{"compound": "amorphous HfO2 with 6.7 F per nm²", "system": "reaction Ru(tmm)(CO)3 → Ru(tmm)(CO)2* + CO (Ru(tmm)(CO)3 = tricarbonyl(trimethylenemethane)ruthenium) at a full inhibitor layer of aniline (bound by aniline → aniline*; 3.3 per nm²), less one molecule per cell,, 1.19 nm² cell", "method": "r²SCAN+rVV10", "remark": "not checked against measurements; one patch of a glass that a learned potential made; the slab has a lower form", "transition-state energy referenced to the reactants at infinite separation [eV]": 1.22, "activation energy from the adsorbed state [eV]": 1.96, "ΔETS, inhibited minus uninhibited surface, each at its best site [eV]": 0.59, "adsorbed-product state energy with respect to the isolated reactants [eV]": 0.87, "energy of the separated products relative to the separated reactants [eV]": 1.19}
{"compound": "distorted cubic TaN(100), bare", "system": "reaction Hf(NMe2)4 → Hf(NMe2)3* + NMe2* (Hf(NMe2)4 = tetrakis(dimethylamido)hafnium), simulation cell cross-section 1.54 nm²", "method": "r²SCAN+rVV10", "remark": "this method missed its lab check on barriers; a structure isn't fully relaxed; includes a rearrangement of the surface; the ideal slab's distortion is peculiar to this cell", "activation energy from the adsorbed state [eV]": 1.02}